Simulation summary

[r2SCAN ΔSCF on r2SCAN+rVV10 geometries] hydroxyl-terminated α-Al2O3(0001) at a bridging OH coverage of 15.3 nm⁻², Ir atom (in C10H14IrO4; bonded to 3 O, and to 3 O of the surface) of the adsorbed product of the step O-H* + Ir(acac)3 → O-Ir(acac)2* + Hacac, adsorption density 0.73 nm⁻² (remark: not checked against measurements; the product may have lower forms; less sure for a transition metal in a compound): core-level Ir 4f7/2 binding-energy shift (relative to Ir bonded to 6 O in gaseous Ir(acac)3) = -0.74 eV, initial-state part of the Ir 4f7/2 shift (relative to Ir bonded to 6 O in gaseous Ir(acac)3) = -0.18 eV, final-state (screening) part of the Ir 4f7/2 shift (relative to Ir bonded to 6 O in gaseous Ir(acac)3) = -0.56 eV